{"compound": "BeGa2SiN4", "space_group": "I-42m, no. 121", "method": "HSE", "bulk modulus [GPa]": 215}
{"compound": "ScTiCu2Si2", "space_group": "P21/m, no. 11", "method": "PET-OMAD-S (machine-learned potential)", "bulk modulus [GPa]": 126}
{"compound": "Cs2SnCl4I2", "space_group": "I4/mmm, no. 139", "method": "GGA-PBEsol", "bulk modulus [GPa]": 11}
{"compound": "CaPt2ZnSn", "space_group": "P4/nmm, no. 129", "method": "HSE", "bulk modulus [GPa]": 96}
{"compound": "PbCdTeSe", "space_group": "P4/mmm, no. 123", "method": "PET-OMat-S (machine-learned potential)", "bulk modulus [GPa]": 42}
{"compound": "YbMn2Pb2", "space_group": "I4/mmm, no. 139", "method": "MACE-MPA-0 (machine-learned potential)", "remark": "not the ground state", "bulk modulus [GPa]": 50}
{"compound": "AgAlSe2O8", "space_group": "C2/m, no. 12", "method": "SevenNet-0+D3(BJ) (machine-learned potential)", "bulk modulus [GPa]": 51}
{"compound": "Ti6In2O", "space_group": "P-3m1, no. 164", "system": "P-3m1 symmetry prior to optimization", "method": "MACE-MPA-0 (machine-learned potential)", "bulk modulus [GPa]": 124}
{"compound": "CH4N2Te", "space_group": "P4/nmm, no. 129", "method": "r²SCAN+D3(BJ)", "bulk modulus [GPa]": 20}
{"compound": "CaIrFeGe2", "space_group": "I-4m2, no. 119", "method": "PET-OMat-S (machine-learned potential)", "bulk modulus [GPa]": 105}
{"compound": "WNb3C2N2", "space_group": "P3m1, no. 156", "method": "SevenNet-l3i5 (machine-learned potential)", "bulk modulus [GPa]": 288}
{"compound": "Pt4Cu2InGa", "space_group": "P4/mmm", "method": "PET-MAD-S 1.6 (machine-learned potential)", "bulk modulus [GPa]": 172}
{"compound": "PtAuS2", "space_group": "P2/m, no. 10", "method": "MACE-MPA-0 (machine-learned potential)", "bulk modulus [GPa]": 77}
{"compound": "MgCd2Zn2O5", "space_group": "C2221, no. 20", "method": "MACE-MPA-0 (machine-learned potential)", "bulk modulus [GPa]": 107}
{"compound": "Cs2NaTa3O9", "space_group": "P-3m1, no. 164", "method": "GGA-PBEsol", "bulk modulus [GPa]": 197}
{"compound": "CoPd3", "space_group": "P4/nmm, no. 129", "method": "r²SCAN", "bulk modulus [GPa]": 185}